{"compound": "γ-InSe:Cl (R3m) with 2% of Se replaced by Cl (3.4 × 10^20 cm^-3)", "system": "bulk layered crystal, periodic array of neutral dopants, site beside 3 In (in its layer's upper half, along z), at the undoped r2SCAN+rVV10 lattice, no spin-orbit coupling", "method": "TASK on r2SCAN+rVV10 geometries", "remark": "the same calculation in HSE06 missed its lab check", "rise of the absorption edge (undoped host with as many electrons in rigid bands) [eV]": 0.752, "optical effective mass (undoped host with as many electrons in rigid bands) [m_e]": 0.362, "unscreened plasma energy (undoped host with as many electrons in rigid bands) [eV]": 1.14}
{"compound": "GaCl2(NiPr2) → GaCl2 + NiPr2 (gas phase)", "method": "r2SCAN-D4//ωB97X-D3(BJ)", "remark": "not checked against measurements", "bond dissociation energy at 0 K [eV]": 2.88}
{"compound": "amorphous oxide of Ga and Zn in the atomic ratio 5:1", "system": "O atom (neighbours Ga at 1.82 Å (which has 4 O), Ga at 1.85 Å (4 O), Ga at 1.95 Å (5 O)), defect-free, quenched sample 1, 1 eV broadening, energy scale calibrated to ZnO's measured peak", "method": "r2SCAN with a full core hole", "remark": "such values missed their lab check; a learned potential made the glass", "onset of the O K-edge absorption (where the cross-section reaches 0.25 Mb) [eV]": 533.28, "centroid of the O K-edge absorption (over 528 to 548 eV) [eV]": 539.10, "peak energy of the O K-edge absorption (1st of 4 peaks) [eV]": 535.0, "peak energy of the O K-edge absorption (2nd of 4 peaks) [eV]": 538.6, "peak energy of the O K-edge absorption (3rd of 4 peaks) [eV]": 541.2, "peak energy of the O K-edge absorption (4th of 4 peaks) [eV]": 545.8}
{"compound": "the reaction HCOOH* → COOH* + H* on Mo(110) precovered with 10.7 CO per nm²", "system": "1.12 nm² cell", "method": "rev-vdW-DF2", "remark": "this method missed its lab check on clean surfaces' barriers; the barrier may be too high, as the path starts above the reactants' lowest state; any barrier to entering the layer is left out", "energy of the transition state relative to the gas-phase reactant [eV]": 0.16}
{"compound": "(-111)-oriented monoclinic HfO2 with a bare surface", "system": "band of the antisymmetric C-H stretch of CH3 bonded to Si (5 modes per cell) at the reacting site after the step SiMe3Cl → SiMe3* + Cl*, 1.3 nm² cell", "method": "rev-vdW-DF2", "remark": "such values missed their lab check in r2SCAN+rVV10; the product may have lower forms", "harmonic wavenumber (intensity-weighted mean) [cm-1]": 3009}
{"compound": "aqueous cleavage of the Si-Si bond of SiH(OSiH3)(SiH3)-SiH3 (a cluster model of silicon's native oxide) by HF with H3O⁺", "system": "3 further explicit waters, etchant at 1 mol/L, its parts already together, direct path with no adduct", "method": "PBE0-D3(BJ)/SMD//B3LYP-D4", "remark": "this method missed its lab check", "Gibbs energy of the reactant complex relative to the separated reactants (25 °C) [kJ/mol]": 29.2, "Gibbs energy of the transition state relative to the separated reactants (Si-F forms, Si-Si breaks and 4 H transfers, 25 °C) [kJ/mol]": 129.8, "Gibbs energy of the product complex relative to the separated reactants (25 °C) [kJ/mol]": -58.3}
{"compound": "isolated Si adatom on single-layer MoSe2", "method": "HSE06//r2SCAN+rVV10", "remark": "the same calculation in r2SCAN+rVV10 missed its lab check on barriers; functionals disagree on its spin", "hopping diffusion barrier in the easiest direction [eV]": 0.183}
{"compound": "WF6 adsorbed on Si-terminated tetragonal WSi2(112) precovered with 14.5 F per nm²", "system": "1.24 nm² cell", "method": "rev-vdW-DF2", "remark": "the surface itself rearranges; the layer rearranges into a lower form than its reference; may include a further rebuilding of the surface", "longest W-F bond length within the adsorbate [Å]": 1.88}
{"compound": "Hf0.5Zr0.5O2, tetragonal, S.G. P42/nmc, cation sites 12.5% Sc and 6.25% Mo", "system": "stress-free, one quasi-random Hf13Zr13Sc4Mo2O64 cell", "method": "r2SCAN+rVV10", "remark": "not checked against measurements", "shortest edge of the pseudocubic cell [Å]": 5.058, "middle edge of the pseudocubic cell [Å]": 5.071, "longest edge of the pseudocubic cell [Å]": 5.179}
{"compound": "a-In–Ga–Zn–O with cation ratio In:Ga:Zn = 3:2:1", "system": "O atom (neighbours Ga at 1.83 Å (which has 4 O), In at 2.07 Å (5 O), In at 2.17 Å (6 O)), defect-free, quenched sample 1, 1 eV broadening, energy scale calibrated to ZnO's measured peak", "method": "r2SCAN with half a core hole", "remark": "not checked against measurements; a learned potential made the glass", "peak cross-section of the O K-edge absorption (1st of 3 peaks) [Mb]": 1.17, "peak cross-section of the O K-edge absorption (2nd of 3 peaks) [Mb]": 0.88, "peak cross-section of the O K-edge absorption (3rd of 3 peaks) [Mb]": 0.65}
{"compound": "hydroxylated cubic bixbyite In2O3(111) (3.4 bridging OH/nm²)", "system": "C atom (in C4H12NSi; bonded to 2 H, N and C; one of 2 alike) of the adsorbed product of the step O-H* + SiH2(NEt2)2 → O-SiH2(NEt2)* + HNEt2, coverage 0.56 per nm²", "method": "r2SCAN on r2SCAN+rVV10 geometries", "remark": "the product may have lower forms", "Bader charge of C (ground state) [e]": 0.26, "Bader charge of C (with the core hole, counting its charge) [e]": -0.78, "adsorbate's gain of Bader electrons with the core hole (which overstates the charge transfer)": 0.17, "range of the initial-state C 1s shifts over the like atoms (highest less lowest) [eV]": 0.20}
{"compound": "amorphous Si28B24N54C8H10 cell representing SiBCN with 8 at.% H", "system": "reaction B-N + CH3OH → B-OCH3 + H-N of one molecule with one B-N bond, at one 1.44 Å bond picked as typical, with the attacked B bonded to 2 N and 1 C, and the leaving N to 2 B and 1 Si at angles of 117° and 121° to the bond", "method": "r2SCAN+rVV10", "remark": "the glass is a bond-switching model; this glass's gap and easiest reactions may be those of defects; the attacked bond doesn't fully break; counted from a lower form of the glass", "zero-point correction to the transition-state energy (relative to the free gas and the empty glass) [eV]": -0.04, "zero-point correction to the reaction energy (from the free gas and the empty glass) [eV]": 0.08}